At the transition-state theory on r²SCAN+rVV10 level, the reaction MoO2(acac)2 → MoO2(acac)* + acac* (MoO2(acac)2 = bis(acetylacetonato)dioxomolybdenum) on TiN(100) (clean surface) (surface cell area 1.78 nm², p = 10 Pa) (remark: this method missed its lab check on sticking probabilities; a higher saddle may lie on the way; crowded by its periodic images; the adsorbed molecule has a nearly broken bond; the saddle may be that of another motion) shows a log10 of the first-order pre-exponential factor for reaction of the adsorbed species in s⁻¹ at 250 °C of 13.6 and a log10(k/s⁻¹) from the adsorbed state at 250 °C of 4.4.

At the transition-state theory on optB88-vdW//r²SCAN+rVV10 level, HfCl4 adsorbed on a full inhibitor layer of p-toluidine (bound by toluidine → C7H8N* + ½ H2; 1.9 per nm²) on clean ruthenium (0001) surface (surface cell area 1.57 nm², p = 10 Pa) (remark: not checked against measurements; with estimated vibrations) shows a log10 θ_mol,eq (fractional, non-reactive) at 250 °C of -3.7.

At the r²SCAN+rVV10 level, the reaction O-H* + Hf(MeCp)2Me2 → O-Hf(MeCp)2Me* + CH4 (Hf(MeCp)2Me2 = dimethylbis(methylcyclopentadienyl)hafnium) at a full inhibitor layer of acetylacetone (enol) (bound by Hacac + OH* → C5H7O2* + H2O; 3.3 per nm²), less one molecule per cell, on non-crystalline HfO₂ with 6.7 surface OH groups per square nanometer (cell footprint 1.19 nm²) (remark: not checked against measurements; a surface atom is drawn up, over an unknown barrier; one patch of a glass that a learned potential made) shows an adsorbed-product state energy with respect to the isolated reactants of -1.00 eV and an overall reaction energy, separated reactants to separated products of -0.88 eV.

According to r²SCAN+rVV10, the reaction Hf(NMe2)4 → C8H23HfN4* + H* (by C-H scission; Hf(NMe2)4 = tetrakis(dimethylamido)hafnium) at a full inhibitor layer of butanethiol (bound by BuSH + OH* → C4H9S* + H2O; 3.8 per nm²) on disordered RuO2 layer on Ru(0001), with 3.8 OH per nm² (a model of ruthenium's native oxide) (1.57 nm² cell) (remark: an unconfirmed saddle; its electronic state is in doubt; one patch of a glass that a learned potential made) has a transition-state Bader charge of the reacting Ru atom of 1.04 e, a transition-state Bader charge of the reacting O atom of -1.01 e, a transition-state Bader charge of the reacting C atom of 0.24 e and a transition-state Bader charge of the reacting H atom of 0.41 e.

At the transition-state theory on rev-vdW-DF2//r²SCAN+rVV10 level, the reaction Ru(tmm)(CO)3 → Ru(tmm)(CO)2* + CO (Ru(tmm)(CO)3 = tricarbonyl(trimethylenemethane)ruthenium) at a full inhibitor layer of (dimethylamino)trimethylsilane (bound by SiMe3(NMe2) + H* → SiC3H9* + C2H7N; 2.5 per nm²) on α-cristobalite SiO2(101) with 4.9 single silanols per nm² (1.63 nm² cell, gas at 10 Pa) (remark: not checked against measurements; with estimated vibrations) shows an Arrhenius parameter Ea for the rate constant from the adsorbed state at 250 °C of 2.72 eV, a log10(k/s⁻¹) from the adsorbed state at 250 °C of -12.6, a log10 of the back-reaction rate constant in s⁻¹ at 250 °C of 8.9 and a log10 of the reaction probability per surface collision at 250 °C of -27.4.

At the transition-state theory on optB88-vdW//r²SCAN+rVV10 level, MoCl5 adsorbed on a full inhibitor layer of butylphosphonic acid (bound by BuPO3H2 → PC4H10O3* + ½ H2; 5.4 per nm²) on clean cobalt (0001) surface (cell footprint 1.47 nm²) (remark: not checked against measurements; the adsorbed precursor is ionized, so this holds only at about one per cell; with estimated vibrations) shows an Arrhenius activation energy of molecular desorption at 400 °C of 0.86 eV, a log10 of the first-order rate constant for molecular desorption in s⁻¹ at 250 °C of 8.5, a log10 of the first-order rate constant for molecular desorption in s⁻¹ at 400 °C of 10.4 and a log10 of the first-order rate constant for molecular desorption in s⁻¹ at 550 °C of 11.6.

At the transition-state theory on r²SCAN+rVV10 level, the reaction [C4H9S]* + Ru(tmm)(CO)3 → [C4H9S]Ru(tmm)(CO)2* + CO (Ru(tmm)(CO)3 = tricarbonyl(trimethylenemethane)ruthenium) at a full inhibitor layer of butanethiol (bound by BuSH → C4H9S* + ½ H2; 5.0 per nm²), less one molecule per cell, on Mo(110), with half a layer of O in threefold hollows (2×1) (1.82 nm² cell, gas at 10 Pa) (remark: not checked against measurements; a higher saddle may lie on the way; an unconfirmed saddle; the reference layer relaxed to a lower form; with estimated vibrations) shows a log10(r_net / s⁻¹) per site at 150 °C, competing reactions neglected of -22.7, a log10(r_net / s⁻¹) per site at 250 °C, competing reactions neglected of -18.6 and a log10(r_net / s⁻¹) per site at 350 °C, competing reactions neglected of -15.8.

According to RPBE//r²SCAN+rVV10, the reaction C4H7O* + H2O → C4H8O + OH* at a full inhibitor layer of butanoic acid (bound by nPrCOOH → C4H7O* + O* + ½ H2; 4.0 per nm²) on bare W(110) (1.48 nm² cell) (remark: r2SCAN+rVV10 missed its lab check on layers' densities and losses) has an activation energy from the adsorbed state of 0.59 eV, an ETS − E(separated reactants) of 0.88 eV, an adsorbed-product state energy with respect to the isolated reactants of -0.27 eV, an overall reaction energy, separated reactants to separated products of -0.11 eV and a desorption energy of the gaseous by-product of 0.16 eV.